Compound	Space group	Case	Theory	Remark	Result
V2MoRu	P4/mmm	Ir substituting for Ru, 1 in 8	HISS	-	near-Fermi-level density of states (DOS, window half-width ≈ 0.4 eV) 0.419 states/eV per atom
Pd-Au-Cu-Sn compound Pd2Au3CuSn6	C2/m	-	PET-OMat-S (machine-learned potential)	-	volume 22 Å³/atom
In3Al2P3Sb2	Cm	Ge substituting for P (site 3 of 3), 1 in 9	r²SCAN+D3(BJ)+SOC	doubtful: it includes the strain energy of another functional's geometry	substitution energy E_sub 1.5 eV
ThZrTiO6 (thorium zirconium titanium oxide)	Cm	-	PBEsol	doubtful	harmonic mean of the directional hole effective masses 1.502 m_e
LiIrBi2O6	R3	neutral O interstitial, 30-atom cell, from the pure elements	r²SCAN+D3(BJ)	-	energy of formation 1.1 eV
BaCoO2 (barium cobalt oxide)	P3121	(10-10) facet, slab thickness = 6.6 Å	HSE06	-	surface formation energy 0.7 J/m2
Sc-Ir-Co-Sn compound Sc3Ir2CoSn3	P-62m	Nb incorporated on the Sc sublattice, 1 of 9 replaced	HSE06	doubtful	substitution energy E_sub 1.1 eV
Sr2Pb2Sb2O	I4mm	-	PBEsol	-	formation enthalpy -1.0 eV per atom
Cu2CdSiS4	I-42m	-	HSE06	-	a-axis length 5.473 angstrom; cell length c 10.38 angstrom
CaYPd6	P4/mmm	neutral Y-on-Pd antisite (next to 4 Ca and 8 Pd), 32-atom cell	PBEsol	-	near-Fermi-level density of states (DOS, window half-width ≈ 0.4 eV) 0.503 states/eV per atom
Ga6Te5Se	Cm	sheet, 2 layers	r²SCAN+D3(BJ)	-	cleavage energy Ecl 0.3 J/m2
TaPtSe3Te	Cm	sheet, 1-layer	rVV10	doubtful	electron work function 4.5 eV
CuTiGe (copper titanium germanide)	Pnma	(010) facet, slab thickness = 9.5 Å	LDA	doubtful: it includes the strain energy of another functional's geometry	surface formation energy 2.2 J/m2
Ti2TaSiGe5	C2	-	PBEsol	-	longitudinal sound velocity vl (polycrystalline) 6.099 km s⁻¹; isotropic aggregate VS 3.784 km s⁻¹; Debye temperature from elastic constants 500.6 K
ZrNiSi2	Cmcm	-	SOGGA	-	near-Fermi-level density of states (DOS, window half-width ≈ 0.4 eV) 0.249 states/eV per atom
Ta2W2Mo3P7 (tantalum tungsten molybdenum phosphide)	P3m1	neutral native Ta interstitial, supercell size: 56 atoms, reference: pure elements	optB86b-vdW	doubtful: it includes the strain energy of another functional's geometry	energy of formation 6.9 eV
Ag-Al compound Ag8Al3	C2/m	-	HSE03	-	near-Fermi-level density of states (DOS, window half-width ≈ 0.4 eV) 0.237 states/eV per atom
Fe-Ga compound Fe3Ga2	R-3m	(10-11) facet, slab thickness = 13.5 Å	r2SCAN	-	magnetic moment per atom 1.5 μ_B/atom
Nb-Pt compound NbPt8	I4/mmm	neutral O in an interstitial position, Pt-rich limit, 27-atom supercell	PBEsol	-	energy of formation 2.1 eV
Sc2BiSbO8(010) surface	Cmmm	slab thickness = 10.4 Å	LDA	-	electron affinity 7.0 eV
KTe3O6F	R-3	Ba incorporated on the K sublattice, 1 of 4 replaced	HSE06	doubtful: it includes the strain energy of another functional's geometry	substitution energy E_sub -0.4 eV
CdSb2O6	P-31m	Sn incorporated on the Sb sublattice, 1 of 6 replaced	r2SCAN	-	substitution energy E_sub 1.9 eV
Sc4SnBiN2	P-6m2	P substituting for N, 1 in 8	r2SCAN	-	near-Fermi-level density of states (DOS, window half-width ≈ 0.4 eV) 0.432 states/eV per atom
Zr3NbC2N2	P-6m2	-	HSE06	-	near-Fermi-level density of states (DOS, window half-width ≈ 0.4 eV) 0.265 states/eV per atom